{"formula": "L12 Pt3Ga (111) surface", "sg": "Pm-3m", "xc": "RPA, on RPBE's structures", "adsorption energy of CO in the random phase approximation [eV]": -1.41}
{"formula": "half-Heusler TaRuSb (110) surface", "case": "sites: 2", "xc": "the study of adsorption in the RPA (on RPBE's orbitals and r²SCAN+rVV10's structures)", "adsorption energy of CO in the random phase approximation [eV]": -1.94, "RPA site-preference energy of CO (top minus best other site) [eV]": -0.20}